DFT results

We ran G0W0 with spin-orbit coupling on monoclinic Cd3TeSe2 (Cc, #9) and found that its calculated band gap is 1.48 eV.
We ran vdW-DF-cx on orthorhombic LaGeBi (Cmcm, #63) and found that its calculated band gap is 0.00 eV.
When Cu2BeSiS4 (I-42m) is calculated with an optimally tuned hybrid with spin-orbit coupling, the calculated band gap is 2.96 eV.
When orthorhombic Sr2W2N5 (Ima2, #46) is calculated with hybrid DFT (HSE06), the calculated band gap is 0.00 eV.
We ran G0W0 with spin-orbit coupling on monazite-type LaAsO4 and found that its calculated band gap is 7.32 eV.
When orthorhombic CdAlSbTe (Pmm2, #25) is calculated with DD-RSH-CAM with spin-orbit coupling, the calculated band gap is 0.94 eV.
We ran DD-RSH-CAM with spin-orbit coupling on scheelite-type SrMoO4 (I41/a) and found that its calculated band gap is 7.01 eV.
When monoclinic Li3Zn2SbO6 (C2/m, #12) is calculated with DD-r²SCANH with spin-orbit coupling, the calculated band gap is 5.98 eV.